monoclinic titanium(II) bromide (space group C2/m, #12), neutral Ti self-interstitial (Tiᵢ), in the titanium-rich limit, using a cell of 36 atoms
functional: r²SCAN+D3(BJ)
E_f: 1.30 eV

orthorhombic Sn₂SeSC₂N₂F₂ (space group Pmn2₁, #31)
functional: r²SCAN+rVV10
volume: 19.9 A^3/atom

tetragonal Mg₄PtCu (space group I422, #97), (100) facet, 12.8 Å thick layer
functional: r2SCAN
remark: doubtful
density of electronic states g(E) within roughly 0.2 eV on either side of the Fermi level: 0.332 states/eV per atom

trigonal PtSbSe (space group P3m1, #156), (112̄0) facet, 3.9 Å thick layer
functional: HSE06
computed VBM–CBM gap: 0.00 eV